{"formula": "amorphous indium gallium zinc oxide with an atomic ratio of In:Ga:Zn = 3:2:1", "case": "O atom (bonded to 2 In, 1 Ga and 1 Zn at 1.85 to 2.26 Å), defect-free quenched configuration #4", "xc": "DFT (r2SCAN)", "remark": "such values missed their lab check; a learned potential made the glass", "¹⁷O quadrupolar coupling constant C_Q [MHz]": -2.81, "EFG asymmetry parameter η": 0.38}
{"formula": "a-Ga-Zn-O (cation ratio Ga:Zn = 5:1)", "case": "O atom (bonded to 3 Ga at 1.85 to 1.89 Å) (the higher in coupling of 2 such), defect-free quenched configuration #7", "xc": "DFT (r2SCAN)", "remark": "such values missed their lab check; a learned potential made the glass", "¹⁷O quadrupolar coupling constant C_Q [MHz]": 5.67, "EFG asymmetry parameter η": 0.31}